{"formula": "amorphous gallium-zinc oxide (2:1 Ga:Zn)", "case": "O atom (bonded to 3 Ga and 1 Zn; 2.60 Å from the defect) at an O vacancy (charge 0; the missing O was bonded to 2 Ga and 1 Zn; nearest metals Ga at 1.5 Å, Ga at 1.5 Å, Zn at 2.3 Å, Ga at 2.9 Å and Ga at 3.3 Å)", "xc": "r²SCAN", "remark": "not checked against measurements; a learned potential made the glass; with the core hole its sign may differ", "initial-state O 1s binding-energy shift (relative to its element's mean in the defect-free film) [eV]": 0.36, "initial-state O 1s binding-energy shift (relative to the same atom without the defect) [eV]": 0.11}
{"formula": "non-crystalline In–Ga–Zn oxide with [In]:[Ga]:[Zn] = 2:1:3", "case": "O atom (bonded to 2 In and 2 Zn; 3.47 Å from the defect) at an O vacancy (charge 0; the missing O was bonded to 2 In, 1 Ga and 1 Zn; nearest metals In at 1.7 Å, Zn at 1.9 Å, Ga at 2.1 Å, In at 2.7 Å and Zn at 3.7 Å)", "xc": "r²SCAN", "remark": "not checked against measurements; a learned potential made the glass; with the core hole its sign may differ", "initial-state O 1s binding-energy shift (relative to its element's mean in the defect-free film) [eV]": -0.22, "initial-state O 1s binding-energy shift (relative to the same atom without the defect) [eV]": -0.03}
{"formula": "non-crystalline In–Ga–Zn oxide with [In]:[Ga]:[Zn] = 10:1:1", "case": "O atom (bonded to 4 In; 3.57 Å from the defect) at an O vacancy (charge 0; the missing O was bonded to 3 In and 1 Ga; nearest metals Ga at 1.5 Å, In at 2.2 Å, In at 2.2 Å, In at 2.8 Å and In at 3.6 Å)", "xc": "r²SCAN", "remark": "not checked against measurements; a learned potential made the glass; the structure isn't a minimum in HSE06; includes a lasting rearrangement of the glass; with the core hole its sign may differ", "initial-state O 1s binding-energy shift (relative to its element's mean in the defect-free film) [eV]": 0.06, "initial-state O 1s binding-energy shift (relative to the same atom without the defect) [eV]": 0.11}
{"formula": "amorphous gallium-zinc oxide (5:1 Ga:Zn)", "case": "O atom (bonded to 2 Ga; 2.83 Å from the defect) at interstitial H (charge -1; as H on metal; nearest metals Ga at 1.5 Å, Ga at 2.7 Å, Ga at 2.8 Å, Ga at 3.2 Å and Zn at 3.4 Å)", "xc": "r²SCAN", "remark": "not checked against measurements; a learned potential made the glass; usually not the lowest form at this charge; without the cell's charged background, about 0.2 eV higher per unit of positive charge; with the core hole its sign may differ", "initial-state O 1s binding-energy shift (relative to its element's mean in the defect-free film) [eV]": -0.95, "initial-state O 1s binding-energy shift (relative to the same atom without the defect) [eV]": 0.03}
{"formula": "non-crystalline In–Ga–Zn oxide with [In]:[Ga]:[Zn] = 2:3:1", "case": "O atom (bonded to 3 Ga; to 1 In and 3 Ga without the defect; 3.18 Å from the defect) at an O vacancy (charge +2; the missing O was bonded to 1 In and 2 Ga; nearest metals Ga at 2.3 Å, Ga at 2.4 Å, In at 2.6 Å, Zn at 2.8 Å and Ga at 3.1 Å)", "xc": "r²SCAN", "remark": "not checked against measurements; a learned potential made the glass; includes a lasting rearrangement of the glass; without the cell's charged background, about 0.2 eV higher per unit of positive charge; with the core hole its sign may differ", "initial-state O 1s binding-energy shift (relative to its element's mean in the defect-free film) [eV]": 0.17, "initial-state O 1s binding-energy shift (relative to the same atom without the defect) [eV]": -0.13}
{"formula": "amorphous indium-gallium oxide (1:5 In:Ga)", "case": "O atom (bonded to 1 In and 2 Ga; 2.35 Å from the defect) at an O vacancy (charge 0; the missing O was bonded to 3 Ga; nearest metals Ga at 1.5 Å, Ga at 1.6 Å, Ga at 2.3 Å, In at 3.5 Å and Ga at 3.7 Å)", "xc": "r²SCAN", "remark": "not checked against measurements; a learned potential made the glass; with the core hole its sign may differ", "initial-state O 1s binding-energy shift (relative to its element's mean in the defect-free film) [eV]": 0.22, "initial-state O 1s binding-energy shift (relative to the same atom without the defect) [eV]": 0.31}
{"formula": "non-crystalline In–Ga–Zn oxide with [In]:[Ga]:[Zn] = 5:1:6", "case": "O atom (bonded to 1 In, 1 Ga and 1 Zn; 2.56 Å from the defect) at interstitial H (charge -1; as a hydroxyl; nearest metals Zn at 2.4 Å, Zn at 2.4 Å, In at 2.6 Å, In at 2.7 Å and Ga at 3.1 Å)", "xc": "r²SCAN", "remark": "not checked against measurements; a learned potential made the glass; it may ionize in a larger cell; metals trap two of the electrons, and in HSE06 such forms are almost never as stable as charge +1; without the cell's charged background, about 0.2 eV higher per unit of positive charge; with the core hole its sign may differ", "initial-state O 1s binding-energy shift (relative to its element's mean in the defect-free film) [eV]": -0.16, "initial-state O 1s binding-energy shift (relative to the same atom without the defect) [eV]": 0.13}
{"formula": "amorphous In-Zn oxide (In:Zn = 5:1)", "case": "O atom (bonded to 3 In; 3.09 Å from the defect) at interstitial H (charge -1; as H on metal; nearest metals In at 1.9 Å, In at 1.9 Å, In at 2.3 Å, In at 3.0 Å and Zn at 3.6 Å)", "xc": "r²SCAN", "remark": "not checked against measurements; a learned potential made the glass; usually not the lowest form at this charge; without the cell's charged background, about 0.2 eV higher per unit of positive charge; with the core hole its sign may differ", "initial-state O 1s binding-energy shift (relative to its element's mean in the defect-free film) [eV]": -0.37, "initial-state O 1s binding-energy shift (relative to the same atom without the defect) [eV]": 0.14}
{"formula": "amorphous gallium-zinc oxide (1:2 Ga:Zn)", "case": "O atom (bonded to 2 Ga and 1 Zn; 3.91 Å from the defect) at an O vacancy (charge +2; the missing O was bonded to 3 Zn; nearest metals Zn at 2.1 Å, Zn at 2.7 Å, Zn at 2.7 Å, Ga at 3.2 Å and Zn at 3.3 Å)", "xc": "r²SCAN", "remark": "not checked against measurements; a learned potential made the glass; includes a lasting rearrangement of the glass; without the cell's charged background, about 0.2 eV higher per unit of positive charge; with the core hole its sign may differ", "initial-state O 1s binding-energy shift (relative to its element's mean in the defect-free film) [eV]": -0.05, "initial-state O 1s binding-energy shift (relative to the same atom without the defect) [eV]": -0.03}
{"formula": "amorphous indium-zinc oxide (1:1 In:Zn)", "case": "O atom (bonded to 2 In and 2 Zn; 2.86 Å from the defect) at interstitial H (charge -1; as H on metal; nearest metals In at 1.8 Å, Zn at 2.6 Å, In at 3.1 Å, Zn at 3.1 Å and Zn at 3.1 Å)", "xc": "r²SCAN", "remark": "not checked against measurements; a learned potential made the glass; usually not the lowest form at this charge; without the cell's charged background, about 0.2 eV higher per unit of positive charge; with the core hole its sign may differ", "initial-state O 1s binding-energy shift (relative to its element's mean in the defect-free film) [eV]": 0.08, "initial-state O 1s binding-energy shift (relative to the same atom without the defect) [eV]": 0.01}
{"formula": "amorphous In-Ga-Zn oxide (In:Ga:Zn = 1:4:1)", "case": "O atom (bonded to 2 In, 1 Ga and 1 Zn; 2.32 Å from the defect) at interstitial H (charge -1; as a hydroxyl; nearest metals In at 2.4 Å, Ga at 2.5 Å, Ga at 2.7 Å, In at 2.8 Å and In at 2.8 Å)", "xc": "r²SCAN", "remark": "not checked against measurements; a learned potential made the glass; metals trap two of the electrons, and in HSE06 such forms are almost never as stable as charge +1; includes a lasting rearrangement of the glass; without the cell's charged background, about 0.2 eV higher per unit of positive charge; with the core hole its sign may differ", "initial-state O 1s binding-energy shift (relative to its element's mean in the defect-free film) [eV]": -0.28, "initial-state O 1s binding-energy shift (relative to the same atom without the defect) [eV]": -0.12}
{"formula": "amorphous indium-gallium oxide (1:2 In:Ga)", "case": "O atom (bonded to 2 Ga; 1.63 Å from the defect) at interstitial H (charge +1; as a hydroxyl; nearest metals Ga at 2.2 Å, Ga at 2.4 Å, Ga at 2.7 Å, Ga at 2.7 Å and Ga at 2.8 Å)", "xc": "r²SCAN", "remark": "not checked against measurements; a learned potential made the glass; includes a lasting rearrangement of the glass; without the cell's charged background, about 0.2 eV higher per unit of positive charge; with the core hole its sign may differ", "initial-state O 1s binding-energy shift (relative to its element's mean in the defect-free film) [eV]": -0.20, "initial-state O 1s binding-energy shift (relative to the same atom without the defect) [eV]": 0.16}
{"formula": "amorphous indium-zinc oxide (1:5 In:Zn)", "case": "O atom (bonded to 2 In and 2 Zn; 2.75 Å from the defect) at an O vacancy holding one H (charge -1; as H on metal; the missing O was bonded to 1 In and 3 Zn; nearest metals Zn at 1.9 Å, Zn at 2.0 Å, Zn at 2.1 Å, In at 2.6 Å and Zn at 3.1 Å)", "xc": "r²SCAN", "remark": "not checked against measurements; a learned potential made the glass; metals trap two of the electrons, and in HSE06 such forms are almost never as stable as charge +1; without the cell's charged background, about 0.2 eV higher per unit of positive charge; with the core hole its sign may differ", "initial-state O 1s binding-energy shift (relative to its element's mean in the defect-free film) [eV]": -0.23, "initial-state O 1s binding-energy shift (relative to the same atom without the defect) [eV]": 0.00}
{"formula": "non-crystalline In–Ga–Zn oxide with [In]:[Ga]:[Zn] = 3:2:1", "case": "O atom (bonded to 3 In and 1 Zn; 3.91 Å from the defect) at an O vacancy holding two H (charge +2; as one H on metal and a hydroxyl; the missing O was bonded to 1 In, 1 Ga and 1 Zn; nearest metals Zn at 1.9 Å, Ga at 1.9 Å, In at 2.3 Å, Ga at 3.3 Å and In at 3.7 Å)", "xc": "r²SCAN", "remark": "not checked against measurements; a learned potential made the glass; without the cell's charged background, about 0.2 eV higher per unit of positive charge; with the core hole its sign may differ", "initial-state O 1s binding-energy shift (relative to its element's mean in the defect-free film) [eV]": -0.07, "initial-state O 1s binding-energy shift (relative to the same atom without the defect) [eV]": 0.12}
{"formula": "amorphous indium-gallium oxide (2:1 In:Ga)", "case": "O atom (bonded to 2 In and 1 Ga; 3.32 Å from the defect) at an O vacancy (charge 0; the missing O was bonded to 2 In and 1 Ga; nearest metals In at 1.7 Å, In at 1.9 Å, Ga at 2.0 Å, In at 3.6 Å and In at 3.8 Å)", "xc": "r²SCAN", "remark": "not checked against measurements; a learned potential made the glass; with the core hole its sign may differ", "initial-state O 1s binding-energy shift (relative to its element's mean in the defect-free film) [eV]": -0.41, "initial-state O 1s binding-energy shift (relative to the same atom without the defect) [eV]": -0.01}
{"formula": "amorphous InGaZnO4 of low density (5.53 g/cm³)", "case": "O atom (bonded to 1 In and 2 Ga; 3.04 Å from the defect) at an O vacancy with one H 2.7 Å away (charge -1; as H on metal; the missing O was bonded to 1 Ga and 2 Zn; the metals nearest to the vacant site are Ga at 1.4 Å, Zn at 1.8 Å, Ga at 2.9 Å, Zn at 3.4 Å and Ga at 3.7 Å)", "xc": "r²SCAN", "remark": "not checked against measurements; a learned potential made the glass; metals trap two of the electrons, and in HSE06 such forms are almost never as stable as charge +1; without the cell's charged background, about 0.2 eV higher per unit of positive charge; with the core hole its sign may differ", "initial-state O 1s binding-energy shift (relative to its element's mean in the defect-free film) [eV]": 0.02, "initial-state O 1s binding-energy shift (relative to the same atom without the defect) [eV]": 0.10}
{"formula": "amorphous In-Ga-Zn oxide (In:Ga:Zn = 1:3:6)", "case": "O atom (bonded to 1 Ga and 3 Zn; 3.42 Å from the defect) at an O vacancy (charge +2; the missing O was bonded to 1 Ga and 2 Zn; nearest metals Zn at 2.3 Å, Zn at 2.4 Å, Ga at 2.5 Å, Zn at 2.9 Å and Ga at 3.0 Å)", "xc": "r²SCAN", "remark": "not checked against measurements; a learned potential made the glass; without the cell's charged background, about 0.2 eV higher per unit of positive charge; with the core hole its sign may differ", "initial-state O 1s binding-energy shift (relative to its element's mean in the defect-free film) [eV]": 0.73, "initial-state O 1s binding-energy shift (relative to the same atom without the defect) [eV]": 0.22}
{"formula": "amorphous indium-gallium oxide (3:1 In:Ga)", "case": "O atom (bonded to 4 In; 3.31 Å from the defect) at an O vacancy (charge +2; the missing O was bonded to 2 In and 1 Ga; nearest metals Ga at 2.3 Å, In at 2.5 Å, In at 2.5 Å, Ga at 2.6 Å and In at 2.9 Å)", "xc": "r²SCAN", "remark": "not checked against measurements; a learned potential made the glass; without the cell's charged background, about 0.2 eV higher per unit of positive charge; with the core hole its sign may differ", "initial-state O 1s binding-energy shift (relative to its element's mean in the defect-free film) [eV]": 1.14, "initial-state O 1s binding-energy shift (relative to the same atom without the defect) [eV]": 0.47}
{"formula": "amorphous gallium-zinc oxide (1:5 Ga:Zn)", "case": "O atom (bonded to 2 Ga and 1 Zn; 3.75 Å from the defect) at an O vacancy (charge +2; the missing O was bonded to 1 Ga and 3 Zn; nearest metals Ga at 2.0 Å, Zn at 2.1 Å, Zn at 2.6 Å, Zn at 2.7 Å and Ga at 3.2 Å)", "xc": "r²SCAN", "remark": "not checked against measurements; a learned potential made the glass; without the cell's charged background, about 0.2 eV higher per unit of positive charge; with the core hole its sign may differ", "initial-state O 1s binding-energy shift (relative to its element's mean in the defect-free film) [eV]": 0.18, "initial-state O 1s binding-energy shift (relative to the same atom without the defect) [eV]": 0.08}